Compound; System; Theory; Remark; Distance from Y to its nearest atom [Å]
Y interstitial in hydrogenated amorphous silicon (a-Si:H, 10 at.% H); net charge +2, mean of per-cell minimum-energy sites; r²SCAN; "this method missed its lab check; a learned potential made the glass; charge or spin leaves the guest in some cells"; 2.62